Simulation summary

At the r²SCAN level, an As substitutional on Ir (site 1 of 2) in IrTa (Pmma) (1 in 12) shows a density of states within about 0.4 eV of the Fermi level of 0.682 states/eV per atom.

At the PBEsol level, Ag substituting for Cu in TaIrCu4 (F-43m) (1 in 16) shows a density of states within about 0.4 eV of the Fermi level of 0.366 states/eV per atom.

According to PBEsol, AuPd5Fe2 (Pbam) has a density of states within about 0.4 eV of the Fermi level of 1.033 states/eV per atom, a spin polarisation near the Fermi level of -61.83 % and a largest spin moment on one atom of 3.319 μB.

At the HSE06 level, an O substitutional on N in TiZr3N (R-3m) (1 in 7) shows a density of states within about 0.4 eV of the Fermi level of 0.714 states/eV per atom.

According to r2SCAN+SOC, neutral Kr at an interstitial site in Al3Ir2 (P-3m1) (45-atom cell) has a density of states within about 0.4 eV of the Fermi level of 0.360 states/eV per atom.

At the r2SCAN+rVV10 level, Ni5PtFe6 (Cmmm) shows a density of states within about 0.4 eV of the Fermi level of 0.624 states/eV per atom, a spin polarisation near the Fermi level of -55.83 % and a largest spin moment on one atom of 3.034 μB.

At the MS0 level, a neutral La vacancy in CaLa2In9 (P4/mmm) (24-atom cell) shows a density of states within about 0.4 eV of the Fermi level of 0.518 states/eV per atom.

According to LDA, In3GaN2As2 (Cmm2) has a density of states within about 0.4 eV of the Fermi level of 0.162 states/eV per atom.

According to r²SCAN, a Bi substitutional on Ti (14-fold site) in NiTi2 (Fd-3m) (1 in 16) has a density of states within about 0.4 eV of the Fermi level of 1.175 states/eV per atom.

According to HSE06, FeNb (Pm-3m) has a density of states within about 0.4 eV of the Fermi level of 0.674 states/eV per atom, a spin polarisation near the Fermi level of 33.09 % and a largest spin moment on one atom of 2.669 μB.

According to r2SCAN+rVV10, a neutral C interstitial in Co2PtCu5 (Cmmm) (32-atom cell) has a density of states within about 0.4 eV of the Fermi level of 0.483 states/eV per atom, a spin polarisation near the Fermi level of -38.91 %, a net spin moment of the cell of 14.04 μB and a largest spin moment on one atom of 1.956 μB.

At the HSE06 level, the neutral Mo vacancy (site 3 of 4) in Mo5W11 (Pm) (32-atom cell) shows a density of states within about 0.4 eV of the Fermi level of 0.379 states/eV per atom.